Relaxed structures from a DFT study of Ta on Si's site at the 30° Shockley partial in Si (Fd-3m)

They can include metastable forms and reference structures, such as a clean host or a free molecule. Learned potentials proposed many of the starting structures, and made any amorphous part.

The defect in the perfect supercell (Si575Ta, net moment 1 μB), relaxed in r2SCAN:
576
Lattice="20.0042 -18.8602 0 20.0042 18.8602 0 0 0 15.3993" pbc="T T T"
Si 20.004 -16.503 0.001
Si 22.227 -15.718 0.002
Si 15.558 -13.359 0.001
Si 22.225 -13.361 0.004
Si 17.781 -12.573 0.002
Si 24.447 -12.576 0.005
Si 11.114 -10.215 0.001
Si 17.781 -10.216 0.003
Si 24.445 -10.219 0.006
Si 13.336 -9.43 0.001
Si 20.003 -9.431 0.004
Si 26.666 -9.433 0.01
Si 13.336 -7.073 0.002
Si 20.001 -7.073 0.004
Si 26.631 -7.075 0.027
Si 8.892 -6.286 0.001
Si 15.558 -6.287 0.003
Si 22.222 -6.287 0.005
Si 28.842 -6.288 0.035
Si 8.892 -3.929 0.001
Si 15.559 -3.93 0.003
Si 22.225 -3.929 0.004
Si 28.883 -3.93 0.003
Si 4.446 -3.143 0
Si 11.114 -3.144 0.002
Si 17.782 -3.145 0.003
Si 24.447 -3.142 0.004
Si 31.099 -3.125 0.018
Si 4.446 -0.786 0.001
Si 11.114 -0.787 0.003
Si 17.782 -0.788 0.004
Si 24.448 -0.785 0.002
Si 31.108 -0.77 0.007
Si 37.787 -0.785 -0.002
Si 0.001 0 0
Si 6.668 -0.002 0.002
Si 13.337 -0.001 0.003
Si 20.004 -0.001 0.003
Si 26.671 0.002 0.002
Si 6.667 2.355 0.004
Si 13.337 2.356 0.004
Si 20.005 2.356 0.003
Si 26.672 2.359 0.001
Si 8.89 3.139 0.005
Si 15.561 3.138 0.004
Si 22.227 3.143 0.002
Si 28.893 3.148 0
Si 35.563 3.144 0
Si 8.889 5.495 0.006
Si 15.563 5.493 0.006
Si 22.228 5.501 0.002
Si 28.895 5.504 0
Si 11.113 6.28 0.008
Si 17.784 6.284 0.003
Si 24.45 6.288 0.001
Si 31.118 6.288 0
Si 11.114 8.635 0.015
Si 17.786 8.641 0.003
Si 24.451 8.645 0.001
Si 13.352 9.378 0.034
Si 20.008 9.429 0.001
Si 26.673 9.432 0
Si 20.011 11.787 -0.001
Si 26.675 11.789 0
Si 15.592 12.575 0.002
Si 22.232 12.573 0
Si 22.228 14.931 -0.001
Si 13.403 11.723 0.113
Si 18.892 -15.718 1.926
Si 18.891 -13.36 1.927
Si 25.56 -13.361 1.929
Si 14.447 -12.573 1.926
Si 21.114 -12.575 1.928
Si 14.447 -10.216 1.926
Si 21.113 -10.218 1.929
Si 27.781 -10.219 1.933
Si 10.003 -9.429 1.925
Si 16.67 -9.43 1.927
Si 23.334 -9.432 1.931
Si 10.004 -7.072 1.925
Si 16.669 -7.073 1.928
Si 23.319 -7.074 1.938
Si 29.996 -7.079 1.934
Si 12.226 -6.286 1.926
Si 18.891 -6.288 1.929
Si 25.533 -6.286 1.946
Si 5.558 -3.928 1.925
Si 12.225 -3.929 1.927
Si 18.892 -3.931 1.928
Si 25.555 -3.928 1.931
Si 32.231 -3.931 1.922
Si 7.78 -3.144 1.926
Si 14.448 -3.144 1.928
Si 21.114 -3.144 1.929
Si 27.778 -3.141 1.928
Si 34.451 -3.144 1.922
Si 1.113 -0.786 1.925
Si 7.78 -0.787 1.927
Si 14.448 -0.787 1.928
Si 21.115 -0.787 1.928
Si 27.78 -0.783 1.928
Si 34.451 -0.786 1.922
Si 3.335 0 1.926
Si 10.003 -0.002 1.928
Si 16.671 -0.003 1.929
Si 23.337 0 1.927
Si 29.999 0.013 1.93
Si 36.674 -0.001 1.923
Si 3.334 2.357 1.927
Si 10.002 2.354 1.93
Si 16.672 2.353 1.93
Si 23.338 2.358 1.927
Si 30.003 2.367 1.927
Si 36.674 2.357 1.924
Si 5.557 3.142 1.928
Si 12.225 3.138 1.931
Si 18.894 3.142 1.928
Si 25.561 3.145 1.926
Si 32.229 3.145 1.924
Si 12.226 5.494 1.933
Si 18.895 5.499 1.928
Si 25.562 5.502 1.925
Si 32.229 5.502 1.925
Si 7.779 6.284 1.931
Si 14.457 6.258 1.942
Si 21.117 6.286 1.927
Si 27.784 6.289 1.925
Si 21.118 8.644 1.926
Si 27.785 8.646 1.925
Si 9.999 9.425 1.935
Si 16.674 9.424 1.928
Si 23.34 9.431 1.925
Si 16.691 11.784 1.93
Si 23.342 11.788 1.924
Si 18.909 12.573 1.929
Si 25.564 12.575 1.925
Si 18.895 14.931 1.923
Si 21.117 15.717 1.924
Si 32.217 -6.289 1.954
Si 14.462 8.606 1.953
Si 8.894 -6.286 3.85
Si 35.564 -3.931 3.846
Si 31.117 -3.143 3.845
Si 31.116 -0.784 3.847
Si 37.786 -0.786 3.848
Si 0 0 3.85
Si 33.34 0 3.847
Si 33.34 2.358 3.848
Si 35.562 3.143 3.849
Si 24.451 6.288 3.85
Si 31.118 6.288 3.85
Si 24.452 8.645 3.85
Si 26.674 9.433 3.849
Si 26.677 11.79 3.848
Si 15.559 12.572 3.844
Si 22.23 14.931 3.849
Si 17.782 15.716 3.847
Si 20.004 -16.503 3.851
Si 22.227 -15.717 3.852
Si 15.558 -13.36 3.85
Si 22.226 -13.36 3.853
Si 17.78 -12.574 3.852
Si 24.449 -12.574 3.854
Si 11.114 -10.215 3.85
Si 17.78 -10.217 3.853
Si 24.448 -10.217 3.855
Si 13.336 -9.43 3.851
Si 20.002 -9.431 3.854
Si 26.67 -9.431 3.857
Si 13.336 -7.072 3.852
Si 19.995 -7.074 3.857
Si 26.666 -7.073 3.858
Si 15.557 -6.287 3.852
Si 22.214 -6.287 3.861
Si 28.89 -6.288 3.858
Si 8.892 -3.929 3.851
Si 15.558 -3.93 3.853
Si 22.223 -3.929 3.855
Si 28.894 -3.93 3.851
Si 4.447 -3.143 3.85
Si 11.114 -3.144 3.852
Si 17.781 -3.146 3.853
Si 24.446 -3.142 3.855
Si 4.447 -0.785 3.851
Si 11.114 -0.787 3.853
Si 17.782 -0.789 3.853
Si 24.447 -0.784 3.853
Si 6.669 0 3.852
Si 13.337 -0.003 3.854
Si 20.004 -0.001 3.852
Si 26.669 0.002 3.852
Si 6.669 2.357 3.853
Si 13.338 2.354 3.856
Si 20.005 2.356 3.852
Si 26.671 2.36 3.851
Si 8.891 3.142 3.854
Si 15.563 3.131 3.86
Si 22.227 3.143 3.851
Si 28.892 3.15 3.851
Si 8.891 5.499 3.855
Si 15.567 5.484 3.865
Si 22.229 5.5 3.851
Si 28.894 5.506 3.85
Si 11.114 6.284 3.856
Si 17.785 6.283 3.854
Si 11.114 8.641 3.858
Si 17.786 8.642 3.853
Si 13.337 9.424 3.858
Si 20.009 9.429 3.852
Si 13.334 11.783 3.865
Si 20.015 11.786 3.853
Si 22.235 12.574 3.851
Si 18.893 -15.717 5.775
Si 18.893 -13.36 5.776
Si 25.561 -13.359 5.779
Si 14.447 -12.573 5.775
Si 21.115 -12.574 5.778
Si 14.447 -10.216 5.776
Si 21.114 -10.217 5.779
Si 27.784 -10.216 5.781
Si 10.003 -9.429 5.775
Si 16.669 -9.431 5.777
Si 23.337 -9.43 5.78
Si 10.003 -7.072 5.775
Si 16.665 -7.073 5.779
Si 23.334 -7.073 5.78
Si 30.004 -7.072 5.782
Si 12.225 -6.287 5.777
Si 18.886 -6.288 5.78
Si 25.557 -6.286 5.782
Si 32.227 -6.285 5.777
Si 5.56 -3.928 5.775
Si 12.225 -3.93 5.777
Si 18.891 -3.931 5.779
Si 25.56 -3.929 5.778
Si 32.228 -3.927 5.771
Si 7.782 -3.143 5.776
Si 14.448 -3.145 5.778
Si 21.112 -3.143 5.778
Si 27.783 -3.143 5.777
Si 34.452 -3.143 5.771
Si 1.113 -0.786 5.774
Si 7.781 -0.785 5.777
Si 14.448 -0.788 5.779
Si 21.114 -0.786 5.778
Si 27.783 -0.785 5.775
Si 34.452 -0.785 5.772
Si 3.335 0.001 5.776
Si 10.004 0 5.778
Si 16.673 -0.008 5.78
Si 23.336 0.002 5.777
Si 30.005 0.004 5.771
Si 36.675 0 5.773
Si 16.675 2.347 5.781
Si 3.335 2.358 5.777
Si 10.003 2.357 5.779
Si 23.337 2.359 5.776
Si 30.005 2.362 5.773
Si 36.674 2.358 5.774
Si 5.557 3.144 5.778
Si 12.226 3.142 5.78
Si 18.895 3.14 5.778
Si 25.559 3.146 5.775
Si 32.228 3.145 5.773
Si 12.226 5.499 5.781
Si 18.897 5.498 5.777
Si 25.561 5.503 5.775
Si 32.229 5.502 5.774
Si 7.78 6.287 5.78
Si 14.45 6.283 5.781
Si 21.119 6.285 5.776
Si 27.782 6.294 5.773
Si 14.45 8.642 5.784
Si 21.12 8.642 5.775
Si 27.784 8.649 5.774
Si 10.002 9.43 5.782
Si 16.673 9.429 5.777
Si 23.342 9.43 5.775
Si 16.673 11.787 5.769
Si 23.351 11.788 5.772
Si 18.898 12.574 5.772
Si 25.57 12.575 5.774
Si 18.895 14.931 5.772
Si 21.118 15.717 5.774
Si 20.005 -16.502 7.7
Si 22.228 -15.716 7.701
Si 15.559 -13.359 7.7
Si 22.227 -13.359 7.702
Si 17.781 -12.573 7.701
Si 24.45 -12.573 7.704
Si 11.114 -10.214 7.7
Si 17.781 -10.216 7.702
Si 24.45 -10.216 7.705
Si 13.336 -9.429 7.701
Si 20.003 -9.431 7.703
Si 26.672 -9.429 7.706
Si 13.335 -7.072 7.702
Si 19.999 -7.074 7.702
Si 26.67 -7.072 7.706
Si 8.893 -6.286 7.701
Si 15.556 -6.287 7.704
Si 22.22 -6.286 7.702
Si 28.894 -6.286 7.708
Si 8.892 -3.929 7.701
Si 15.558 -3.93 7.703
Si 22.224 -3.929 7.702
Si 28.895 -3.928 7.702
Si 35.566 -3.928 7.695
Si 4.449 -3.142 7.699
Si 11.114 -3.144 7.702
Si 17.781 -3.146 7.704
Si 24.447 -3.142 7.701
Si 31.117 -3.138 7.695
Si 4.448 -0.784 7.7
Si 11.114 -0.786 7.703
Si 17.783 -0.79 7.705
Si 24.447 -0.784 7.7
Si 31.116 -0.779 7.695
Si 37.788 -0.785 7.698
Si 0.002 0.001 7.699
Si 6.67 0.001 7.702
Si 13.337 -0.002 7.703
Si 20.004 -0.001 7.703
Si 26.669 0.003 7.698
Si 33.34 0.002 7.696
Si 6.67 2.358 7.703
Si 13.338 2.356 7.704
Si 20.006 2.356 7.703
Si 26.671 2.361 7.699
Si 33.34 2.36 7.698
Si 8.892 3.144 7.704
Si 15.562 3.136 7.702
Si 22.227 3.143 7.702
Si 35.563 3.144 7.699
Si 28.89 3.155 7.692
Si 8.892 5.501 7.705
Si 15.565 5.492 7.701
Si 22.229 5.501 7.702
Si 28.893 5.51 7.696
Si 11.115 6.287 7.706
Si 17.785 6.284 7.701
Si 24.451 6.288 7.701
Si 31.117 6.289 7.699
Si 11.116 8.645 7.707
Si 17.786 8.642 7.7
Si 24.452 8.645 7.7
Si 13.338 9.431 7.709
Si 20.009 9.429 7.699
Si 26.674 9.432 7.7
Si 13.34 11.792 7.689
Si 20.023 11.787 7.688
Si 26.676 11.789 7.7
Si 15.566 12.575 7.695
Si 22.241 12.575 7.693
Si 22.232 14.932 7.697
Si 17.785 15.718 7.697
Si 18.894 -15.716 9.625
Si 18.893 -13.359 9.626
Si 25.562 -13.358 9.629
Si 14.448 -12.571 9.625
Si 21.115 -12.573 9.627
Si 14.448 -10.214 9.626
Si 21.115 -10.216 9.628
Si 27.784 -10.215 9.631
Si 10.003 -9.429 9.625
Si 16.67 -9.43 9.627
Si 23.338 -9.43 9.629
Si 10.003 -7.072 9.626
Si 16.669 -7.073 9.627
Si 23.328 -7.073 9.626
Si 30.009 -7.073 9.631
Si 12.225 -6.287 9.627
Si 18.891 -6.288 9.629
Si 25.547 -6.284 9.623
Si 32.227 -6.274 9.6
Si 5.558 -3.928 9.625
Si 12.225 -3.929 9.627
Si 18.893 -3.931 9.628
Si 25.557 -3.926 9.625
Si 32.231 -3.917 9.619
Si 7.781 -3.143 9.626
Si 14.447 -3.144 9.628
Si 21.114 -3.144 9.628
Si 27.78 -3.138 9.625
Si 34.455 -3.139 9.619
Si 1.115 -0.784 9.623
Si 7.781 -0.786 9.627
Si 14.448 -0.787 9.628
Si 21.116 -0.786 9.627
Si 27.78 -0.78 9.622
Si 34.453 -0.782 9.62
Si 3.337 0.002 9.625
Si 10.003 -0.001 9.627
Si 16.671 -0.003 9.628
Si 23.338 0 9.626
Si 29.996 0.026 9.607
Si 36.677 0.003 9.623
Si 3.336 2.359 9.626
Si 10.003 2.357 9.628
Si 16.672 2.354 9.629
Si 23.339 2.358 9.626
Si 30.001 2.377 9.615
Si 36.675 2.36 9.624
Si 5.558 3.144 9.627
Si 12.226 3.142 9.629
Si 18.894 3.142 9.627
Si 25.561 3.145 9.625
Si 32.229 3.148 9.622
Si 12.226 5.499 9.63
Si 18.895 5.499 9.627
Si 25.562 5.502 9.625
Si 32.229 5.504 9.624
Si 7.781 6.287 9.63
Si 14.454 6.272 9.625
Si 21.117 6.286 9.626
Si 27.784 6.289 9.624
Si 14.458 8.626 9.624
Si 21.119 8.644 9.625
Si 27.785 8.646 9.625
Si 10.003 9.431 9.631
Si 16.677 9.429 9.625
Si 23.341 9.431 9.625
Si 16.711 11.788 9.601
Si 23.343 11.788 9.623
Si 18.923 12.575 9.611
Si 25.564 12.575 9.625
Si 18.901 14.933 9.62
Si 21.121 15.719 9.622
Si 13.419 11.747 11.441
Si 20.006 -16.5 11.55
Si 15.56 -13.356 11.549
Si 26.654 -7.068 11.546
Si 28.872 -6.274 11.535
Si 35.573 -3.926 11.538
Si 31.101 -3.092 11.518
Si 37.791 -0.782 11.547
Si 31.106 -0.746 11.526
Si 0.004 0.003 11.548
Si 26.671 0.003 11.549
Si 33.341 0.007 11.543
Si 26.672 2.36 11.55
Si 33.342 2.363 11.547
Si 28.893 3.148 11.548
Si 35.565 3.148 11.548
Si 28.895 5.504 11.55
Si 31.118 6.288 11.549
Si 24.451 8.645 11.55
Si 26.673 9.432 11.55
Si 20.013 11.787 11.547
Si 26.674 11.789 11.55
Si 15.613 12.576 11.519
Si 22.233 12.574 11.549
Si 22.229 14.931 11.549
Si 17.788 15.72 11.545
Si 22.229 -15.716 11.551
Si 22.227 -13.358 11.552
Si 17.782 -12.572 11.551
Si 24.45 -12.573 11.553
Si 11.114 -10.215 11.55
Si 17.782 -10.215 11.552
Si 24.451 -10.215 11.555
Si 13.336 -9.43 11.551
Si 20.004 -9.43 11.553
Si 26.674 -9.429 11.557
Si 13.336 -7.073 11.552
Si 20.002 -7.073 11.553
Si 8.892 -6.286 11.551
Si 15.558 -6.287 11.552
Si 22.223 -6.286 11.554
Si 8.892 -3.929 11.551
Si 15.559 -3.93 11.552
Si 22.225 -3.929 11.553
Si 28.892 -3.917 11.55
Si 4.447 -3.143 11.55
Si 11.114 -3.143 11.552
Si 17.782 -3.145 11.553
Si 24.447 -3.142 11.552
Si 4.447 -0.786 11.55
Si 11.114 -0.786 11.552
Si 17.782 -0.788 11.553
Si 24.449 -0.785 11.551
Si 6.669 0 11.552
Si 13.337 -0.001 11.553
Si 20.004 -0.001 11.552
Si 6.668 2.357 11.552
Si 13.337 2.356 11.554
Si 20.005 2.356 11.552
Si 8.892 3.142 11.553
Si 15.561 3.139 11.554
Si 22.227 3.143 11.551
Si 8.891 5.499 11.555
Si 15.562 5.495 11.554
Si 22.228 5.501 11.551
Si 11.114 6.287 11.555
Si 17.784 6.284 11.552
Si 24.45 6.288 11.55
Si 11.112 8.646 11.556
Si 17.786 8.642 11.55
Si 13.346 9.398 11.551
Si 20.008 9.43 11.55
Si 18.898 -15.711 13.475
Si 18.895 -13.355 13.476
Si 25.553 -13.369 13.479
Si 14.448 -12.573 13.475
Si 21.117 -12.572 13.477
Si 14.448 -10.216 13.476
Si 21.116 -10.215 13.478
Si 27.769 -10.238 13.485
Si 10.003 -9.429 13.475
Si 16.67 -9.43 13.477
Si 23.338 -9.429 13.479
Si 10.003 -7.072 13.475
Si 16.669 -7.073 13.477
Si 23.334 -7.072 13.479
Si 29.865 -7.118 13.494
Si 12.225 -6.287 13.476
Si 18.891 -6.288 13.478
Si 25.555 -6.285 13.482
Ta 32.227 -6.284 13.477
Si 5.558 -3.928 13.475
Si 12.225 -3.929 13.477
Si 18.892 -3.93 13.478
Si 25.557 -3.928 13.478
Si 32.225 -3.78 13.459
Si 7.781 -3.143 13.476
Si 14.448 -3.144 13.477
Si 21.114 -3.144 13.478
Si 27.779 -3.14 13.476
Si 34.48 -3.117 13.464
Si 1.111 -0.787 13.474
Si 7.78 -0.786 13.476
Si 14.448 -0.787 13.478
Si 21.115 -0.786 13.477
Si 27.781 -0.782 13.475
Si 34.468 -0.764 13.467
Si 3.334 -0.002 13.475
Si 10.003 0 13.477
Si 16.671 -0.003 13.478
Si 23.338 0 13.476
Si 30.003 0.006 13.471
Si 36.687 0.015 13.472
Si 3.331 2.354 13.476
Si 10.003 2.357 13.478
Si 16.672 2.354 13.478
Si 23.338 2.358 13.476
Si 30.005 2.362 13.474
Si 36.681 2.369 13.473
Si 5.553 3.136 13.478
Si 12.226 3.143 13.479
Si 18.894 3.142 13.477
Si 25.561 3.145 13.475
Si 32.229 3.145 13.473
Si 12.226 5.501 13.48
Si 18.895 5.499 13.477
Si 25.561 5.502 13.475
Si 32.229 5.502 13.474
Si 7.77 6.27 13.481
Si 14.452 6.281 13.48
Si 21.117 6.286 13.476
Si 27.783 6.29 13.474
Si 14.456 8.636 13.486
Si 21.119 8.644 13.475
Si 27.784 8.646 13.475
Si 9.988 9.395 13.488
Si 16.676 9.426 13.476
Si 23.341 9.431 13.475
Si 16.681 11.783 13.466
Si 23.343 11.788 13.474
Si 18.9 12.572 13.473
Si 25.564 12.575 13.475
Si 18.893 14.93 13.472
Si 21.116 15.716 13.474
Si 35.561 -3.928 15.397
Si 33.34 -0.002 15.395
Si 33.34 2.357 15.397
Si 17.781 15.716 15.397
